Calculated properties

HF adsorbate on Si(111) with a complete Si–H termination layer, molecular adsorption, coverage 0.87 nm⁻² by r2SCAN+rVV10 → closest nonbonded H···H contact between adsorbate and surface 1.64 angstrom, largest adsorption-induced change in F-H bond length 0.010 angstrom